DFT results

1. Zr3PdPt2Al3 in P-62m: r2SCAN platinum electric field gradient (V<sub>zz</sub>) 32.7 ×10²¹ V/m², (V<sub>xx</sub> − V<sub>yy</sub>)/V<sub>zz</sub> at the Pt site 0.00
2. CuHg<sub>2</sub>TeO<sub>6</sub> in C2/m: r2SCAN+U mercury electric field gradient (V<sub>zz</sub>) -22.8 ×10²¹ V/m², (V<sub>xx</sub> − V<sub>yy</sub>)/V<sub>zz</sub> at the Hg site 0.37
3. HfIr<sub>2</sub>Si<sub>2</sub> in I4/mmm: r2SCAN hafnium electric field gradient (V<sub>zz</sub>) -6.08 ×10²¹ V/m², magnitude of the Hf quadrupole coupling constant 495 MHz, highest-frequency Hf NQR line 106 MHz, iridium electric field gradient (V<sub>zz</sub>) 5.03 ×10²¹ V/m², (V<sub>xx</sub> − V<sub>yy</sub>)/V<sub>zz</sub> at the Ir site 0.00
4. SrRhIrSn<sub>2</sub> in P4/nmm: r2SCAN rhodium electric field gradient (V<sub>zz</sub>) 2.10 ×10²¹ V/m²